## monoclinic HfO2 [P21/c], P on O's site, threefold O site, charge +1, P relaxed off the site, like an interstitial beside a vacancy, no free-carrier scattering, 1e20 defects/cm³, averaged over directions
PBEsol (partly with r²SCAN force constants) + T-matrix and Boltzmann transport results
remark: the same calculation in r2SCAN missed its lab check on dopants that give free carriers; the defect's scattering is probably a little low; the host's anharmonic force constants fit less well than usual
lattice thermal conductivity κL at room temperature including only the force-constant perturbation of the defect: 10.0 W/m-K

## V_O near the a-Al2O3/β-Ga2O3(-201) interface, distance from interface 2 into the amorphous Al2O3: 0.7 Å
hybrid DFT (HSE06) results
remark: one site in one model; a metastable level; this method missed its lab check
(+1/0) defect level above EV of β-Ga2O3: 3.69 eV